| crystal | space group | system | method | remark | result | expt. |
|---|---|---|---|---|---|---|
| TaSnSe4 (tantalum tin selenide) | P2/m | 2D sheet, number of layers: 2 | DFT (LDA) | - | N(E) within ~0.2 eV of E_F 0.417 states/eV per atom | - |
| GaAl5P6 (gallium aluminum phosphide) | Pm | neutral Al self-interstitial, pure-element reservoirs, 24-atom supercell | PET-MAD-S 1.6 (machine-learned potential) | - | ΔE_f 3.15 eV | - |
| CdHgTe2 (cadmium mercury telluride) | P3m1 | - | DFT-r2SCAN | - | lattice parameter a 4.639 Å; unit cell dimension c 7.609 Å | - |
| Mg5Zn3Se6Te2 | P1 | - | PET-OMat-S+D3(BJ) (machine-learned potential) | - | transverse sound velocity v_t of the polycrystalline aggregate 1.987 km/s; θ_D^el 223.9 K | - |
| Zn4TeS3 | P-43m | - | DFT-PBE | - | atomic volume 22.3 Å³ per atom | - |
| GeBiSbTe4 | - | neutral Te monovacancy (next to 3 Bi and 3 Ge) in a sheet, calculated in a cell of 28 atoms | DFT-PBE | doubtful | conduction band minimum below the vacuum level 4.70 eV | - |
| (001) rutile-type ruthenium dioxide surface | - | slab thickness = 4.6 Å | DFT-PBEsol | - | work function 4.45 eV | RuO2 (tetragonal, P42/mnm): work function = 5.2 eV |
| Cd9ZnHg2S12 (cadmium zinc mercury sulfide) | Cm | - | r²SCAN+D4 | - | direction-averaged hole mass m_h (harmonic mean) 0.357 mₑ | - |
| Ni2CuAl3 intermetallic | Cmmm | (010) surface plane, slab thickness = 18.4 Å | EAM (force field) | - | E_surf 1.18 J m⁻² | - |
| YSc3B8 (yttrium scandium boride) | P6/mmm | neutral C in an interstitial position, pure-element reservoirs, 24-atom supercell | DFT-PBEsol | - | ΔE_f 2.56 eV | - |
| (10-10) anti-NiAs-type niobium nitride surface | - | slab thickness = 5.1 Å | DFT-PBEsol | - | N(E) within ~0.2 eV of E_F 0.783 states/eV per atom | - |
| BiSbSeTe2 | C2/m | 2D sheet, thickness 1 layer | PBE+D3(BJ) | - | calculated smallest direct gap 1.089 eV | - |
| HfSnO4 (hafnium tin oxide) | Cmmm | (100) surface plane, slab thickness = 6.7 Å | DFT-PBEsol | - | conduction band minimum below the vacuum level 5.92 eV | - |
| ScGaAlN3 (scandium gallium aluminum nitride) | I4mm | (110) surface plane, slab thickness = 6.5 Å | DFT (LDA) | - | IP 4.50 eV | - |
| TaNbAsP | Imm2 | - | SevenNet-l3i5 (machine-learned potential) | - | atomic volume 17.0 Å³ per atom | - |
| MnFe6Co intermetallic | P4/mmm | substitutional Pd on the Co site, 1 of 4 replaced | DFT-PBE | - | ΔE_sub 0.63 eV | - |
| CdSbS2Br | C2/m | neutral Sb monovacancy, pure-element reservoirs, 30-atom supercell | DFT-PBEsol | - | ΔE_f 3.39 eV | - |
| Pd2GeSi | Pmn2_1 | at a (010) biaxial strain of -3%, indices referred to the ordered structure's axes | DFT-PBEsol | - | N(E) within ~0.4 eV of E_F 0.255 states/eV per atom | - |
| SnSi5C6 | P3m1 | - | DFT-PBE | - | elastic modulus C13 49.80 GPa; elastic modulus C33 484.4 GPa; elastic modulus C44 136.4 GPa | - |
| SnGeSb2Te5 | Cm | neutral Li interstitial, 36-atom cell, from the pure elements | DFT-r2SCAN | doubtful: it includes the strain energy of another functional's geometry | ΔE_f -1.71 eV | - |
| (11-20) HCdOCl surface | P6_3mc | slab thickness = 7.3 Å | HSE06@PBE | - | IP 8.40 eV | - |
| TiTaAl4 intermetallic | Amm2 | substitutional Zn on the Al site (site 4 of 4), 1 of 24 replaced | DFT-PBEsol | - | lattice parameter a 3.977 Å; unit-cell edge length b 3.892 Å; unit cell dimension c 12.12 Å; mean dopant–neighbour distance over the 12 closest atoms 2.818 Å; relative change in mean atomic volume -0.283 % | - |
| BeAlB (beryllium aluminum boride) | F-43m | - | PBE+D3(BJ) | - | N(E) within ~0.2 eV of E_F 0.032 states/eV per atom | - |
| ReRu3 | P63/mmc | - | DFT-PBE | - | N(E) within ~0.4 eV of E_F 0.687 states/eV per atom | - |